Within hybrid DFT (HSE06), gallium at the silicon position (Ga_{Si}) in ZnCuAgSiTe4 (I-4, #82) (1 in 4) (remark: doubtful: it includes the strain energy of another functional's geometry) is found to have a ΔE_sub of -0.47 eV.
Arsenic at the selenium position (As_{Se}) (site 4 of 5) in Pt3Zr2Se10 (P-3m1, #164) (1 in 30) was studied in r²SCAN+D3(BJ), where its ΔE_sub equals 1.82 eV.
Within hybrid DFT (HSE06), S substituting for Se (site 1 of 4) in Zn3Ga2Se6 (R3) (1 in 18) (remark: doubtful: it includes the strain energy of another functional's geometry) is found to have a ΔE_sub of -0.13 eV.
Within hybrid DFT (HSE06), antimony at the silicon position (Sb_{Si}) (site 2 of 2) in SiO2 (Cc, #9) (1 in 12) is found to have a ΔE_sub of 6.69 eV.
Within PET-MAD-S 1.6 (machine-learned potential), In substituting for Sn in HfSnTe4 (P3m1) (1 in 4) (remark: doubtful: it includes the strain energy of another functional's geometry) is found to have a ΔE_sub of -0.10 eV.
Yttrium at the tin position (Y_{Sn}) in Sn3Ti5 (P6_3/mcm, #193) (1 in 12) was studied in DFT (r2SCAN), where its ΔE_sub equals 3.11 eV.
Within PET-OMAD-S (machine-learned potential), gold at the germanium position (Au_{Ge}) (6-fold site) in Al6Ge5 (R-3c, #167) (1 in 20) is found to have a ΔE_sub of -0.29 eV.
Within MACE-MPA-0 (machine-learned potential), a substitutional copper atom (Cu_{Ag}) in 2H-Ag (1 in 36) is found to have a ΔE_sub of 0.36 eV.
Bromine at the tellurium position (Br_{Te}) (site 3 of 3) in ordered PtSe1.4Te0.6 (P1, #1) (1 in 6) was studied in r²SCAN+D3(BJ), where its ΔE_sub equals 0.52 eV.
Within r²SCAN+rVV10, In substituting for Ni in Ni3Si (Pm-3m) (1 in 24) is found to have a ΔE_sub of 2.05 eV.
Within r²SCAN+SOC, hafnium at the calcium position (Hf_{Ca}) in GaNi3Ca2Si4 (P-4m2, #115) (1 in 8) (remark: doubtful: it includes the strain energy of another functional's geometry) is found to have a ΔE_sub of -0.21 eV.
Molybdenum at the arsenic position (Mo_{As}) in Cu3AsS4 (P-43m, #215) (1 in 4) was studied in r²SCAN+SOC, where its ΔE_sub equals -1.49 eV.
Within DFT (r2SCAN), aluminum at the cadmium position (Al_{Cd}) in InCdAgSe3 (Cm, #8) (1 in 6) (remark: doubtful) is found to have a ΔE_sub of 0.03 eV.
Br substituting for Se (6-fold site) in Sc2Se3 (R-3m) (1 in 21) was studied in DFT-LDA (remark: doubtful: it includes the strain energy of another functional's geometry), where its ΔE_sub equals 0.53 eV.
Within hybrid DFT (HSE06), yttrium at the calcium position (Y_{Ca}) in Ag2Ca (Imma, #74) (1 in 8) is found to have a ΔE_sub of 0.07 eV.
Gallium at the tin position (Ga_{Sn}) in SnIn3 (P4/mmm, #123) (1 in 8) was studied in PET-OMat-S (machine-learned potential) (remark: doubtful: it relaxed to a cell whose proportions differ from the given one's by over 8%), where its ΔE_sub equals 0.11 eV.
Within MACE-MPA-0 (machine-learned potential), hafnium at the zirconium position (Hf_{Zr}) (site 2 of 2) in Zr3Sr2O8 (C2/m, #12) (1 in 6) is found to have a ΔE_sub of -0.70 eV.
Mg substituting for Cu in CuHg2GaTe4 (I-4) (1 in 5) was studied in DFT (PBEsol) (remark: doubtful), where its ΔE_sub equals -0.96 eV.
Within hybrid DFT (HSE06), antimony at the silicon position (Sb_{Si}) (site 4 of 4) in Sn4Si4CGe7 (P1, #1) (1 in 8) is found to have a ΔE_sub of 0.73 eV.
Rh substituting for Co (6-fold site) in Co2Al5 (P63/mmc) (1 in 8) was studied in PET-OMat-S (machine-learned potential), where its ΔE_sub equals -0.57 eV.
Within r²SCAN+D3(BJ), C substituting for P (site 2 of 2) in GaAl6P4As3 (Imm2) (1 in 8) is found to have a ΔE_sub of 2.52 eV.
Gold at the molybdenum position (Au_{Mo}) in MoVO5 (P4/n, #85) (1 in 4) was studied in OFR2 (remark: doubtful: it includes the strain energy of another functional's geometry), where its ΔE_sub equals 6.72 eV.
Au substituting for Pd (site 2 of 2) in HfFePd6 (P63/mmc) (1 in 24) was studied in PET-OMat-S (machine-learned potential), where its ΔE_sub equals 0.26 eV.
Nickel at the arsenic position (Ni_{As}) (8-fold site) in NbAs2 (C2/m, #12) (1 in 24) was studied in r²SCAN+rVV10, where its ΔE_sub equals 2.51 eV.